DFT results

Task: estimate the DFT (r2SCAN) result for the (F_O + V_Hf) complex in baddeleyite-type HfO2 (charge -3, on the O site with 3 Hf at 2.04 to 2.14 Å) (remark: such values missed their lab check).
Answer: initial-state O 1s core-level binding-energy shift relative to the perfect crystal (single atom 3.3 Å from the defect center, lower value of the 2 inequivalent sites at that distance) -0.54 eV, O 1s BE shift vs. defect-free bulk in the initial-state approximation (single atom 3.3 Å from the defect centre, higher-valued of 2 environments at this distance) -0.44 eV, initial-state O 1s core-level binding energy shift relative to pristine bulk for an atom 3.5 Å from the defect center (3rd highest value among 3 inequivalent site types at that distance) -1.17 eV, oxygen 1s initial-state chemical shift in binding energy, referenced to the perfect lattice, for the atom with the 2nd highest value among 3 distinct kinds lying 3.5 Å from the centre of the defect -0.49 eV, initial-state O 1s ΔBE referenced to the defect-free host (1 atom, distance to defect center 3.5 Å, algebraic maximum over 3 nonequivalent sites at that distance) -0.40 eV and O 1s initial-state CLS (binding-energy scale, perfect-crystal reference) of one atom at a distance of 3.6 Å from the defect centre -0.39 eV

Task: estimate the PBE0-D3(BJ) result for gaseous [La(iBu)3]2.
Answer: d_min(La-C), central atom to ligand 2.525 angstrom, longest center-to-ligand La-C distance 2.739 angstrom, IAO charge on the central La 1.01 e, net Bader charge on the La center 1.82 e and d(M···M), M = central atom 2.847 angstrom

Q: What does rev-vdW-DF2 give for the bond scission of adsorbed SiH3Br that gives SiH3* and Br* on molybdenum (111) (remark: this method missed its lab check; it probably has a faster way to split; no saddle was found on the path)?
A: The E_a along the proposed path (from the adsorbed reactant) is 0.00 eV and the E_max(proposed path) − E(gas-phase reactant) is -2.07 eV.

Q: What does r²SCAN+rVV10 give for one H2O molecule in a-Ta2O5 (at one cell's lowest site, centred 1.84 Å from the nearest atom of the undisturbed glass, closest contact H to O 1.55 Å, at rest) (remark: a learned potential made the glass; bonds of the glass change; for the intact gas, which may also react with the glass)?
A: The molecular Bader charge is 0.05 e, the maximum intramolecular bond length d_max is 1.011 angstrom, the displacement of the most displaced atom of the amorphous host is 0.80 angstrom and the strain energy of the glass network is 0.93 eV.

Task: estimate the r²SCAN+rVV10//rev-vdW-DF2 result for the surface reaction C2H4* + O* ⟶ CH2CH* + OH* on the Cu(111) slab (remark: the same calculation in rev-vdW-DF2 missed its lab check).
Answer: activation energy E_a (reference: reactants adsorbed separately) 1.02 eV

Task: estimate the r²SCAN with a full core hole result for an O atom (neighbours Ga at 1.85 Å (which has 4 O), Zn at 1.99 Å (5 O), In at 2.19 Å (6 O)) in a-In–Ga–Zn–O with cation ratio In:Ga:Zn = 2:1:2 (defect-free, quenched sample 3, 1 eV broadening, energy scale calibrated to ZnO's measured peak) (remark: not checked against measurements; a learned potential made the glass).
Answer: σ_peak (O K-edge absorption, 1st of 3 peaks) 1.11 Mb, peak absorption cross section at the oxygen K edge (2nd peak out of 3) 0.63 Mb and photoabsorption cross-section σ at the 3rd of 3 O K-edge peaks 0.39 Mb

Q: What does r²SCAN with HSE06 band edges + a polaron self-interaction correction give for Si on Zr's site in HfZrO4 in Cmmm (in the growth that favours it most, with chemical potentials relative to the elements of -7.11 eV for Si and -9.04 eV for Zr) (remark: the host itself is unstable; the chemical potentials are unsure; not checked against measurements)?
A: The formation energy at the VBM for charge state +1 is 1.30 eV.

Task: estimate the DD-PBE0 on HSE06 geometries result for N_Al in wurtzite AlN in P6_3mc, hexagonal (charge +3, spin 1/2, about Cs symmetry, nucleus: Al with 4 N at 1.87 to 1.91 Å, 1.91 Å from the atom with the most spin) (remark: the isotropic part lacks core polarization).
Answer: ²⁷Al Fermi contact coupling A_iso -24.8 MHz and axial part b of the aluminum-27 hyperfine interaction (A∥ = A_iso + 2b) 1.48 MHz